{"compound": "beta-Ga2O3", "space_group": "C2/m", "system": "(100) surface, 6.1 Å thin film", "method": "MACE-MPA-0+D3(BJ) (machine-learned potential)", "surface formation energy [J m⁻²]": 0.67}
{"compound": "MgZn3S4", "space_group": "P3m1", "system": "(11-20) surface, 9.6 Å film", "method": "PET-MAD-S 1.6 (machine-learned potential)", "surface formation energy [J m⁻²]": 0.51}
{"compound": "PdF4", "space_group": "I4_1md", "system": "(100) surface, 6.6 Å thin film", "method": "DFT-PBE", "remark": "doubtful: it includes the strain energy of another functional's geometry", "surface formation energy [J m⁻²]": 0.59}
{"compound": "rhombohedral Sb", "space_group": "R-3m", "system": "(11-20) surface, 8.7 Å film", "method": "PET-MAD-S 1.6 (machine-learned potential)", "surface formation energy [J m⁻²]": 0.42}
{"compound": "PbCdCa", "space_group": "P-62m", "system": "(10-10) surface, 20.0 Å thin film", "method": "DFT-PBEsol", "surface formation energy [J m⁻²]": 0.80}
{"compound": "ZnCdSSe", "space_group": "P3m1", "system": "(11-20) surface, 8.2 Å thin film", "method": "PET-OMAD-S (machine-learned potential)", "surface formation energy [J m⁻²]": 0.24}
{"compound": "Al3N2P", "space_group": "Imm2", "system": "(100) surface, 8.4 Å thin film", "method": "MACE-MPA-0+D3(BJ) (machine-learned potential)", "surface formation energy [J m⁻²]": 1.68}
{"compound": "monoclinic GaInO3", "system": "(100) surface, 12.7 Å thin film", "method": "DFT (LDA)", "remark": "doubtful: it includes the strain energy of another functional's geometry", "surface formation energy [J m⁻²]": 0.65}
{"compound": "ZnTe", "system": "(110) surface, 8.5 Å thin film", "method": "CHGNet 0.3.0 (machine-learned potential)", "surface formation energy [J m⁻²]": 0.09, "measured": "surface energy 0.56 J/m² ((110) face, fracture energy, fracture experiments)"}
{"compound": "NbW2Si6", "space_group": "C2/m", "system": "(100) surface, 12.0 Å film", "method": "DFT-PBE", "surface formation energy [J m⁻²]": 2.22}
{"compound": "AlIn2PSb2", "space_group": "Imm2", "system": "(010) surface, 6.6 Å thin film", "method": "DFT-PBE", "remark": "doubtful: it includes the strain energy of another functional's geometry", "surface formation energy [J m⁻²]": 0.49}
{"compound": "Al2NiCo", "space_group": "P4/mmm", "system": "(110) surface, 10.2 Å thin film", "method": "SevenNet-0 (machine-learned potential)", "surface formation energy [J m⁻²]": 1.44}